First-principles data

- radium iron americium oxide (RaFe₂AmO₅) (No. 129): r2SCAN+U formation energy from the elements -2.40 eV per atom
- intermetallic CrFeRh₁₄ (No. 123): r²SCAN formation energy from the elements -0.06 eV per atom
- zirconium vanadium fluoride (ZrV₂F₈) (No. 12): r2SCAN+U formation energy from the elements -3.42 eV per atom
- C8H8O5 (P-1): r2SCAN+rVV10 formation energy from the elements -0.48 eV per atom
- FrRa2Cr2F11 (I4/mmm): r2SCAN+U formation energy from the elements -3.52 eV per atom
- ZrRh5P (P4/mmm): r²SCAN formation energy from the elements -0.77 eV per atom
- Cl₂CsF (No. 123): r2SCAN+rVV10 formation energy from the elements -1.62 eV per atom
- LiTlDyCl5 (C2/c): r2SCAN+rVV10 formation energy from the elements -2.17 eV per atom
- Ag₃As₂O₈ (No. 2): r²SCAN formation energy from the elements -0.77 eV per atom
- magnesium scandium sulfide (MgSc₂S₄) (No. 62): r²SCAN formation energy from the elements -2.00 eV per atom
- ordered In₀.₂₅Ga₀.₇₅Sb (No. 215): r2SCAN+rVV10 formation energy from the elements -0.19 eV per atom
- Ta2CuP (P21/m): r²SCAN formation energy from the elements -0.53 eV per atom